DFT results

Task: estimate the r2SCAN result for Pd$_{3}$PtB$_{2}$ (Pm).
Answer: reflectance (λ = 450 nm) 44 %, reflectance (λ = 550 nm) 43 %, reflectance (λ = 633 nm) 47 % and reflectance (λ = 650 nm) 47 %

Task: estimate the r2SCAN result for Y4MgRu2Cu (R-3m).
Answer: reflectance (λ = 450 nm) 46 %, reflectance (λ = 550 nm) 48 %, reflectance (λ = 633 nm) 49 % and reflectance (λ = 650 nm) 50 %

Task: estimate the r2SCAN result for NiCuAl$_{2}$ (Fm$\bar{3}$m).
Answer: reflectance (λ = 450 nm) 66 %, reflectance (λ = 550 nm) 58 %, reflectance (λ = 633 nm) 54 % and reflectance (λ = 650 nm) 53 %

Q: What does r2SCAN give for L10 CoPt?
A: The reflectance (λ = 450 nm) is 64 %, the reflectance (λ = 550 nm) is 65 %, the reflectance (λ = 633 nm) is 64 % and the reflectance (λ = 650 nm) is 64 %.

Q: What does r2SCAN give for neodymium rhodium germanide (NdRh₂Ge₂) (I4/mmm)?
A: The reflectance (λ = 450 nm) is 42 %, the reflectance (λ = 550 nm) is 44 %, the reflectance (λ = 633 nm) is 51 % and the reflectance (λ = 650 nm) is 52 %.

Q: What does r2SCAN give for Sr$_{3}$Mg$_{4}$Sn$_{4}$ (Immm)?
A: The reflectance (λ = 450 nm) is 62 %, the reflectance (λ = 550 nm) is 59 %, the reflectance (λ = 633 nm) is 54 % and the reflectance (λ = 650 nm) is 53 %.

Task: estimate the r2SCAN result for La$_{3}$Ni$_{2}$Cu$_{2}$Si$_{4}$ (Immm).
Answer: reflectance (λ = 450 nm) 41 %, reflectance (λ = 550 nm) 42 %, reflectance (λ = 633 nm) 42 % and reflectance (λ = 650 nm) 42 %

Q: What does r2SCAN give for MgPd5Al2 (Pbam)?
A: The reflectance (λ = 450 nm) is 56 %, the reflectance (λ = 550 nm) is 65 %, the reflectance (λ = 633 nm) is 67 % and the reflectance (λ = 650 nm) is 67 %.